Computed values

formula & space group & theory & calculated least direct gap [eV] & calculated band gap with spin-orbit coupling [eV] \\
\hline
AuAg$_{6}$F$_{12}$ & P$\bar{1}$, #2 & HSE06 hybrid DFT & 0.30 & 0.27 \\